Computed values

SrS2O6, Cl substituting for S in a sheet, 25% Cl; HISS; theoretical largest spacing between adjacent energy levels near the Fermi level 3.538 eV; theoretical HOMO-LUMO gap 3.538 eV; total magnetic moment per cell 1 μB; maximum local spin moment 0.168 μB
CaV2O5 (space group P21/m), Br substituting for O (next to 3 V), 1 in 20; r2SCAN+D3(BJ)-ATM (remark: doubtful: the result may have an error that comes from the set-up or the analysis); theoretical largest spacing between adjacent energy levels near the Fermi level 0.409 eV
wurtz-stannite Cu2CdSiSe4; PBE0-1/3; theoretical largest spacing between adjacent energy levels near the Fermi level 2.854 eV; theoretical HOMO-LUMO gap 2.854 eV
Cd3SSeTe (space group Pm, #6), v_Se⁰ (site 2 of 2), supercell of 24 atoms; HSE06; theoretical largest spacing between adjacent energy levels near the Fermi level 1.617 eV; theoretical HOMO-LUMO gap 1.617 eV